DFT results

isolated NO molecule on unsupported graphene with a V_6 pore (one hexagon removed) lined by 6 O atoms in place of C by RPBE-D3(0) on r2SCAN+rVV10 geometries (remark: r2SCAN+rVV10 missed its lab check on the few such cases measured; partly strain, at r2SCAN+rVV10's lattice constant) -> ΔE (free gas → permeation TS) 0.121 eV, barrier to pass through the sheet from its deepest physisorption well 0.275 eV
one H2O molecule on free-standing trigonal-prismatic (1H) monolayer MoS2 with a single-ring pore of three Mo and three S columns by rev-vdW-DF2 on r2SCAN+rVV10 geometries (remark: r2SCAN+rVV10 missed its lab check on the few such cases measured; the empty sheet may be in a higher spin state; one such state, which may not be the lowest) -> energy relative to the free gas when chemisorbed -1.74 eV
one He atom on free-standing 1H-MoSe2 monolayer containing one O_Se substitution in the upper Se sublayer by r2SCAN+rVV10 (remark: r2SCAN+rVV10 missed its lab check on the few such cases measured) -> ΔE (free gas → permeation TS) 4.76 eV, adsorption energy E_ads (upper-face physisorbed state, negative if bound) -0.022 eV, upper-side well-to-transition-state barrier for passage through the sheet 4.78 eV